Simulation summary

[DFT (r2SCAN)] Y2C (space group Fd-3m): unscreened intraband plasma energy = 2.13 eV, energy of the lowest plasmon mode = 12.57 eV, solar energy absorption of an opaque layer = 62 %, T_vis of a 10 nm film = 37 %, mean imaginary dielectric constant ε₂ due to interband transitions at wavelengths of 800 to 2500 nm = 13